Simulation summary

1. orthorhombic KPdH2 (space group Cmcm, no. 63): r²SCAN net moment 0.00 μB per atom
2. Gd2SnS5 (space group Pbam): r²SCAN+rVV10 net moment 0.00 μB per atom
3. orthorhombic BaFe2N2 (space group Ibam, no. 72): GGA-PBEsol net moment 0.00 μB per atom
4. monoclinic NaGaTeS (space group Cc, no. 9): r²SCAN+rVV10 net moment 0.00 μB per atom
5. orthorhombic strontium fluoroberyllate (SrBeF4) (space group Pnma, no. 62): r²SCAN net moment 0.00 μB per atom
6. monoclinic LiBH3 (space group C2/m, no. 12): r²SCAN net moment 0.00 μB per atom
7. hexagonal Re3Ir4Cu (space group P-6m2, no. 187): r²SCAN net moment 0.00 μB per atom
8. tetragonal PrAuSb2 (space group P4/nmm, no. 129): r²SCAN+rVV10 (remark: 4f moments left out) net moment 0.00 μB per atom
9. monoclinic tritin octafluoride (Sn3F8) (space group P2_1/c, no. 14): rev-vdW-DF2 net moment 0.00 μB per atom
10. tetragonal sodium tetrabromoaluminate (NaAlBr4) (space group I-42m, no. 121): r²SCAN+rVV10 net moment 0.00 μB per atom
11. tetragonal LuMg4O4N (space group I4/mmm, no. 139): HSE net moment 0.00 μB per atom
12. BaSrTiSnO6 (space group Pmm2): r²SCAN+rVV10 net moment 0.00 μB per atom
13. orthorhombic BiICl2 (space group Pnma, no. 62): r²SCAN+D3 net moment 0.00 μB per atom
14. orthorhombic La3CuGe2 (space group Pnma, no. 62): r²SCAN net moment 0.31 μB per atom
15. orthorhombic tungsten oxytribromide (WOBr3) (space group Immm, no. 71): GGA-PBEsol net moment 0.00 μB per atom
16. hexagonal CaMgAg (space group P-62m, no. 189): r²SCAN net moment 0.00 μB per atom